Calculations on the band of the Si-O stretch of OH bonded to Si (the lower in wavenumber of 2 such; one mode per cell) at the reacting site after the step O-H* + SiMe2(NMe2)2 → O-SiMe(NMe2)2* + CH4 on amorphous SiO₂ with 4.1 OH/nm² (1.5 nm² surface cell) with rev-vdW-DF2 (remark: not checked against measurements; one small patch, and a learned potential made the glass; the product may have lower forms) yield an integrated IR absorption intensity per cell, polarised along the surface normal of 4.7 km/mol.
With RPBE//rev-vdW-DF2, we obtain for the reaction SiH3CH3* → CH3* + SiH3* on Si-terminated NbSi2(10-12) precovered with 7.8 CH3 per nm² (supercell area of 1.53 nm²) (remark: the surface itself rearranges; the barrier may be far too high, as the path may not begin at the reactant's lowest pose; the layer rearranges into a higher form than its reference, and a lower one may exist; may include a further rebuilding of the surface; only an estimate, as no saddle converged; the reactant is unbound in this method, so this means little) a barrier height from the adsorbed reactant to the transition state of 2.39 eV.
Calculations on randomly distributed Cu_Ir substitutional defects in cubic iridium in Fm-3m, no. 225 (c = 12.0/100 per lattice site) with r2SCAN on PBEsol geometries yield an approximate percentage of the projected density of states at EF on Ir atoms of 93 % and an approximate percentage of the projected density of states at EF on Cu atoms of 7 %.
Calculations on F migration by the interstitial mechanism in Ti2AlC in P63/mmc (in the fastest direction, within the (001) plane, under 1 bar each of HF and H2, as if the solution stayed dilute and no compound formed) with r2SCAN + harmonic transition-state theory (remark: not checked against measurements; one saddle of the network is mostly a move of host atoms, with an assumed prefactor; beyond the dilute limit, so only a formal value) yield a log₁₀ of the permeability Φ (atoms m⁻¹ s⁻¹) at 100 °C of 11.2 and a log₁₀ of the permeability Φ (atoms m⁻¹ s⁻¹) at 400 °C of 14.2.
With RPBE on r2SCAN geometries, we obtain for La impurity in trigonal ditantalum nitride in P-31m, no. 162 (chemical potentials bounded by the elemental phases or spontaneous vacancy formation, competing compounds not considered) (remark: the same calculation in r2SCAN missed its lab check) an activation energy for Ta-vacancy-mediated diffusion at equilibrium under Ta-rich conditions, referenced to the most stable site of 5.43 eV and an activation energy for Ta-vacancy-mediated diffusion at equilibrium under N-rich conditions, referenced to the most stable site of 4.25 eV.
Calculations on Hf impurity in tetragonal tungsten disilicide in I4/mmm, no. 139 (chemical potentials bounded by the elemental phases or spontaneous vacancy formation, competing compounds not considered) with PBEsol on r2SCAN geometries (remark: the same calculation in r2SCAN missed its lab check; may not be converged with the cell's size; this route is in doubt) yield an activation energy for W-vacancy-mediated diffusion at equilibrium under W-rich conditions, referenced to the most stable site of 9.86 eV and an activation energy for W-vacancy-mediated diffusion at equilibrium under Si-rich conditions, referenced to the most stable site of 8.52 eV.
Calculations on cyclo[CH2CH2CH2CH2CH] adsorbed on Al/Cu-terminated η2-CuAl(001) (axes b < c < a) with rev-vdW-DF2 yield a nearest surface Al distance from adsorbate C of 2.02 Å and a longest intra-adsorbate C-C bond length of 1.55 Å.
With hybrid DFT (HSE06), we obtain for N on O's site next to N on O's site in HfZrO4 in Pc (polar orthorhombic phase, Hf and Zr in alternate (001) planes, charge -1, spin 1/2, on the O site with 2 Hf and 1 Zr at a mean 2.11 Å and the O site with 2 Hf and 2 Zr at a mean 2.19 Å, about C1 symmetry, nucleus: Hf with 6 O at 2.04 to 2.25 Å and 1 N at 2.17 Å, 2.17 Å from the atom with the most spin) (remark: this charge is never the stable one; the isotropic part lacks core polarization) a ¹⁷⁷Hf isotropic hyperfine parameter a_iso of -18.6 MHz and an axial part (A∥ − A_iso)/2 of the ¹⁷⁷Hf hyperfine tensor of -0.65 MHz.